Formula; System; Method; Remark; log10 of the upper-bound rate coefficient in s⁻¹ (300 °C, 100 Pa N2 buffer gas)
gas-phase reaction TiF3 → TiF2 + F; -; a collision-limit estimate on r2SCAN-D4//PBE0-D3(BJ) with Lindemann falloff; not checked against measurements; -42.4
gas-phase reaction SiF3CH3 → CH3 + SiF3; -; a collision-limit estimate on PBE0-D3(BJ) with Lindemann falloff; not checked against measurements; -19.3
the gas-phase reaction Al(CH3)ClI → Al(CH3)I + Cl; -; a collision-limit estimate on ωB97M-V//PBE0-D3(BJ) with Lindemann falloff; not checked against measurements; -29.0
gas-phase reaction EtCpH → cyclo[C(CH2)CH2CHCHCH] + CH3; EtCpH: 1-ethylcyclopentadiene; a collision-limit estimate on r2SCAN-D4//PBE0-D3(BJ) with Lindemann falloff; not checked against measurements; -3.8
the gas-phase reaction NiI2 → NiI + I; -; a collision-limit estimate on ωB97M-V//PBE0-D3(BJ) with Lindemann falloff; "not checked against measurements; spin-orbit coupling is treated only roughly"; -8.5
gas-phase reaction Co(EtCp)2 → Co + [CH3][CH2][C]1[CH][CH][CH]([CH]2[CH][CH][CH][C]2[CH2][CH3])[CH]1; -; transition-state theory on r2SCAN-D4//PBE0-D3(BJ) with Lindemann falloff; "the same calculation in ωB97M-V missed its lab check on main-group rates; the saddle lies below the separated products; a ground state's spin is unsure; a bond opens before this saddle, over an unknown barrier; the products need a change of spin"; -26.2
gas-phase reaction Pt(acac)2 → Pt(CH3C(O)CHCO)(acac) + CH3; acac: acetylacetonate; a collision-limit estimate on PBE0-D3(BJ) with Lindemann falloff; not checked against measurements; -9.3
gas-phase reaction cyclo[C(CH(CH3)2)CH2CH2CH(CH3)CH2CH] → cyclo[C(CHCH3)CH2CH2CH(CH3)CH2CH] + CH3; -; a collision-limit estimate on ωB97M-V//PBE0-D3(BJ) with Lindemann falloff; not checked against measurements; -9.0
gas-phase reaction Ru(chd)(CO)3 → Ru(CO)3 + chd; chd: 1,3-cyclohexadiene; a collision-limit estimate on r2SCAN-D4//PBE0-D3(BJ) with Lindemann falloff; not checked against measurements; -3.9
gas-phase reaction Al(CH3CH(CH2)CH3)2(iPr-amd) → Al(CH3CH(CH2)CH3)2 + iPr-amd; iPr-amd: N,N'-diisopropylacetamidinate; a collision-limit estimate on ωB97M-V//PBE0-D3(BJ) with Lindemann falloff; not checked against measurements; -26.3
gas-phase reaction O2 → 2 O; -; a collision-limit estimate on CCSD(T)//PBE0-D3(BJ) with Lindemann falloff; "not checked against measurements; the program warned about an electronic state"; -36.2
gas-phase reaction Al(N(CH3)2)2(MeCp) → Al(N(CH3)2)2 + MeCp; -; a collision-limit estimate on ωB97M-V//PBE0-D3(BJ) with Lindemann falloff; not checked against measurements; -9.3
gas-phase reaction WO2I2 → WOI2 + O; -; a collision-limit estimate on ωB97M-V//PBE0-D3(BJ) with Lindemann falloff; "not checked against measurements; unsure, as CCSD(T) disagrees"; -41.0
gas-phase reaction Ir(acac)(cod) → Ir(cyclo[CH2CH2CHCHCH2CHCHCH])(acac) + H; acac: acetylacetonate, cod: 1,5-cyclooctadiene; a collision-limit estimate on ωB97M-V//PBE0-D3(BJ) with Lindemann falloff; not checked against measurements; -17.2
gas-phase reaction CH3C(CH3)O → CH3C(CH2)O + H; -; a collision-limit estimate on r2SCAN-D4//PBE0-D3(BJ) with Lindemann falloff; not checked against measurements; -17.8
gas-phase reaction Rh(acac)3 → Rh(acac)2(CH3) + CH3C(O)CHCO; acac: acetylacetonate; transition-state theory on ωB97M-V//PBE0-D3(BJ) with Lindemann falloff; "this method missed its lab check on main-group rates; a bond opens before this saddle, over an unknown barrier"; -8.2